Computed values

HSE run on monoclinic Lu2O2(SO3) in #9 finished: calculated minimum direct band gap = 5.44 eV
r2SCAN+rVV10 run on monoclinic ZnBe3ReN5 in #9 finished: calculated minimum direct band gap = 1.41 eV
r²SCAN run on rhombohedral Cs2Cr3SnO12 in #155 finished: calculated minimum direct band gap = 3.06 eV
HSE run on cubic Li3N (lithium nitride) in #221 finished: calculated minimum direct band gap = 2.60 eV
HSE run on trigonal RaSrMo2O8 in #164 finished: calculated minimum direct band gap = 6.16 eV, crystal density = 4.21 g cm⁻³, energy relative to competing phases = 41 meV per atom
HSEsol run on monoclinic ordered ZrI1.25Br0.75 in #6 finished: calculated minimum direct band gap = 0.88 eV, crystal density = 5.67 g cm⁻³, energy relative to competing phases = 26 meV per atom
r²SCAN run on cubic Ba2CuNbO6 in #225 finished: calculated minimum direct band gap = 1.03 eV
HSE run on orthorhombic AgBiTeBr2 in #63 finished: calculated minimum direct band gap = 1.66 eV